When Na3SCl [P6_3mc] is calculated with HSE06, the calculated band gap is 3.48 eV.
We ran DD-r²SCANH with spin-orbit coupling on Ba2CaTaO5(OH) [Cm] and found that its calculated band gap is 6.77 eV.